Simulation summary

According to r2SCAN+rVV10 (on a learned potential's structures, which DFT didn't relax again where its forces were small, with any size correction from that potential's own relaxations), Ag2MgBr4 (space group Fd-3m) (ion: Ag, by: vacancy, directions: 3) has a 3D Ag vacancy migration barrier of 0.15 eV.